NiAl (110) on LaScO3 (010) was studied in r2SCAN+rVV10 with HSE06 band edges, where its electron barrier equals 2.29 eV.
Within r2SCAN, tetragonal Mg2Rh9Ir intermetallic in P4/mmm, no. 123 is found to have a field gradient Vzz (Ir) of -2.61 ×10²¹ V/m² and a field gradient's asymmetry (Ir) of 0.00.
Hole carriers in hibonite (Al12CaO19) was studied in r2SCAN + SOC, where its highest power factor over relaxation time (300 K) equals 4.6 ×10¹⁰ W/(m K² s), its highest power factor over relaxation time (600 K) equals 6.7 ×10¹⁰ W/(m K² s) and its highest power factor over relaxation time (900 K) equals 7.1 ×10¹⁰ W/(m K² s).
Electrons in the conduction band of hexagonal OSb2Sr2Zn2 in P6_3/mmc, no. 194 was studied in HSE06 + SOC, where its highest power factor over relaxation time (300 K) equals 13 ×10¹⁰ W/(m K² s), its highest power factor over relaxation time (600 K) equals 34 ×10¹⁰ W/(m K² s) and its highest power factor over relaxation time (900 K) equals 58 ×10¹⁰ W/(m K² s).
Within r2SCAN, monoclinic Ba2Pt2Au intermetallic in C2/c, no. 15 is found to have a field gradient Vzz (Au) of -31.2 ×10²¹ V/m², a field gradient's asymmetry (Au) of 0.06, a quadrupole coupling size (Au) of 413 MHz and a highest NQR line (Au) of 206 MHz.
a Sc2Se3 (001)/TlI (001) heterostructure was studied in r2SCAN+rVV10 with HSE06 band edges, where its conduction offset (film less substrate) equals -0.19 eV.
Within DD-RSH-CAM, Zr on Y's site in Y3ScO6 in Cmc21 (site 8b at 0.2 0.39 0.05) is found to have a transition level below conduction band (0/-1) of 0.65 eV.
A Cu-on-Si substitution (CuSi) in SiO2 glass (site-averaged) was studied in r2SCAN (remark: the same calculation in HSE06 failed its lab check; a learned potential made the glass), where its transition level above valence band (0/-1) equals 1.66 eV and its transition level above valence band (-1/-2) equals 4.37 eV.
Within HSE06 + SOC, Bi2Sn4Se7 in C2/m is found to have a undoped Seebeck coefficient (third, 300 K) of 30 μV/K.
197Au Mössbauer spectroscopy of orthorhombic EuAuCd intermetallic in Pnma, no. 62 was studied in r2SCAN, where its quadrupole splitting (Au) equals 2.46 mm/s, its field gradient Vzz (Au) equals 21.4 ×10²¹ V/m² and its field gradient's asymmetry (Au) equals 0.74.
Within HSE06, a Pm-on-Sb substitution (PmSb) in rhombohedral SbScSe3 in R3m, no. 160 (remark: 4f levels left out) is found to have a transition level above valence band (-2/-4) of 0.91 eV and a transition level below conduction band (-2/-4) of 0.32 eV.
Within r2SCAN, Gd3RhAu2In3 in P-62m is found to have a field gradient Vzz (Au) of 29.5 ×10²¹ V/m², a field gradient's asymmetry (Au) of 0.07, a quadrupole coupling size (Au) of 390 MHz and a highest NQR line (Au) of 195 MHz.